At the DFT-r2SCAN level, rhombohedral yttrium bismuth telluride (YBiTe<sub>3</sub>) (space group R-3m, #166) shows a volume of 36.4 Å³ per atom.
According to DFT-HSE06, tetragonal CuInGeSe<sub>4</sub> (space group I-4, #82) has a calculated least direct gap of 1.62 eV.
At the DFT-r2SCAN level, LuMnRhPd (space group F-43m) shows an energy of formation of -0.72 eV per atom.
According to DFT-HSE06, tetragonal tungsten rhenium fluoride (WReF<sub>8</sub>) (space group P4/mmm, #123) has a calculated band gap of 1.16 eV.
At the r2SCAN+U fit to orders, mean field level, monoclinic rubidium cobalt fluoride (RbCo<sub>2</sub>F<sub>7</sub>) (space group P2/c, #13) (transition: Néel) shows a mean-field Néel temperature by the fit to orders of 439 K.
At the DFT-r2SCAN level, orthorhombic LaCoAl<sub>2</sub> intermetallic (space group Cmcm, #63) shows a shear modulus of 44 GPa and a Young's modulus of 109 GPa.
At the DFT-r2SCAN level, monoclinic Mg<sub>2</sub>AlSi<sub>2</sub>N<sub>5</sub> (space group P2<sub>1</sub>, #4) shows a density of 3.17 g/cm³, an energy above competing phases of 30 meV/atom and a cohesive energy of 5.42 eV/atom.
According to r2SCAN with spin-orbit coupling, self-consistent, FeBr3 (space group R-3) has a self-consistent anisotropy constant K in r2SCAN of 0.34 MJ/m³ and a self-consistent anisotropy energy per magnetic atom in r2SCAN of 0.231 meV.
At the r2SCAN+U level, monoclinic NiVO(AsO<sub>4</sub>) (space group C2/c, #15) shows a volume of 11.7 Å³ per atom.
According to r2SCAN+rVV10, YO(OH) (space group Pmn21) has a calculated least direct gap of 4.73 eV.
At the DFT-r2SCAN level, rhombohedral barium cobalt niobium oxide (Ba<sub>2</sub>CoNbO<sub>6</sub>) (space group R-3m, #166) shows a net moment of 0.00 μB per atom.
According to DFT-r2SCAN, hexagonal GdOs<sub>2</sub> intermetallic (space group P6<sub>3</sub>/mmc, #194) has an energy of formation of -0.25 eV per atom.
At the DFT-PBE level, rhombohedral GdNiCu<sub>2</sub> intermetallic (space group R-3m, #166) shows an energy of formation of -0.24 eV per atom.
According to a test of r2SCAN+U's magnetic order (no splitting calculated), triple perovskite Ba<sub>3</sub>NiNb<sub>2</sub>O<sub>9</sub> has a mean altermagnetic splitting in HSE06 of 0.000 eV.
At the r2SCAN+U level, monoclinic Fe(OH)Cl (space group Cc, #9) shows a net moment of 0.00 μB per atom.
According to PBEsol+DMFT at 600 K with U = 7 eV, paramagnetic, cubic cesium sodium chromium chloride (Cs<sub>2</sub>NaCrCl<sub>6</sub>) (space group Fm-3m, #225) (u: 7.0, double counting: following, kelvin: 600) has a paramagnet's gap by DMFT of 2.3 eV, a paramagnet's largest lasting local moment along one axis by DMFT of 3.1 μB and a largest instantaneous local moment along one axis by DMFT of 3.21 μB.
Measurements on YVO4 (I41/amd) find a Young's modulus of 133 GPa. At the DFT-r2SCAN level, scheelite-type YVO4 (space group I41/a) shows a shear modulus of 64 GPa and a Young's modulus of 169 GPa.
At the r2SCAN+rVV10 level, tetragonal zinc manganese telluride (ZnMn<sub>3</sub>Te<sub>4</sub>) (space group I-42m, #121) shows a largest atomic moment of 4.34 μB, a magnetisation of 0.00 T and a lead of parallel spins over the best other order of -85 meV per magnetic atom.
According to r2SCAN+U, triclinic lithium iron vanadium oxide (Li<sub>3</sub>Fe<sub>2</sub>V<sub>3</sub>O<sub>8</sub>) (space group P-1, #2) has a density of 4.57 g/cm³ and an energy above competing phases of 34 meV/atom.
At the DFT-HSE06 level, rhombohedral LiZrNF<sub>2</sub> (space group R3m, #160) shows a calculated least direct gap of 5.31 eV.
At the r2SCAN+U level, MnFeO2 (space group I41/a) shows a calculated band gap of 1.78 eV.
According to r2SCAN+rVV10, rhombohedral PbAl<sub>2</sub>GeO<sub>6</sub> (space group R-3, #148) has an energy of formation of -2.46 eV per atom.
At the DFT-PBE level, tetragonal SrZnSi<sub>2</sub>O<sub>6</sub> (space group I4/m, #87) shows a net moment of 0.00 μB per atom.
According to DFT-r2SCAN, K2HgPdF6 (space group P21/c) has a net moment of 0.00 μB per atom.